Computed values

DFT (PBEsol) predicts that Sn replacing Sb (SnSb) (site 2 of 3) in rhombohedral ordered GaP0.25Sb0.75 (R3m, No. 160) (1/12 substitution) has a substitution energy of 0.52 eV.

DFT (PBEsol) predicts that Na replacing Zr (NaZr) (17-fold site) in hexagonal Zr5CSb3 (P6_3/mcm, No. 193) (1/20 substitution) has a substitution energy of 2.12 eV.

PET-OMAD-S (machine-learned potential) predicts that Sb replacing Ge (SbGe) (next to 1 Ge and 3 Si) in trigonal ordered Ge1.5Si3.5C (P3m1, No. 156) (1/12 substitution) has a substitution energy of 0.94 eV.

MACE-MPA-0+D3(BJ) (machine-learned potential) gives Sb substituting for Se in CdZnSe2 (I-42d) (1 in 16) a substitution energy of 1.90 eV.

DFT (PBEsol) gives Na replacing Ba (NaBa) (site 2 of 2) in orthorhombic BaTiO3 (C222_1, No. 20) (1/6 substitution) a substitution energy of 4.81 eV.

DFT-LDA gives Cu replacing Ge (CuGe) (site 2 of 2) in monoclinic Ge2Sb4S3Te5 (Cm, No. 8) (1/6 substitution) (remark: doubtful: it includes the strain energy of another functional's geometry) a substitution energy of 1.27 eV.

DFT (r2SCAN) gives Fe replacing Ru (FeRu) in hexagonal Ru2B3 (P6_3/mmc, No. 194) (1/16 substitution) a substitution energy of 1.04 eV.

OFR2 gives Hf substituting for Ti in TiTa4Mo5 (P4/mmm) (1 in 4) (remark: doubtful: it includes the strain energy of another functional's geometry) a substitution energy of 0.16 eV.

DFT (PBEsol) predicts that Ag replacing Pd (AgPd) (5-fold site) in orthorhombic Sr2Pd3AlSi4 (C222, No. 21) (1/9 substitution) has a substitution energy of 1.48 eV.

DFT-LDA predicts that Mo replacing Mn (Mo_Mn) in tetragonal V2CrMn (P4/mmm, No. 123) (1/8 substitution) (remark: doubtful: it includes the strain energy of another functional's geometry) has a substitution energy of 0.77 eV.

r²SCAN+rVV10 predicts that In substituting for Sn in ZnSnPSb (I212121) (1 in 8) has a substitution energy of -0.20 eV.

DFT (r2SCAN) gives Cd replacing Al (CdAl) (9-fold site) in tetragonal PdAl5 (I4/mcm, No. 140) (1/40 substitution) a substitution energy of 0.46 eV.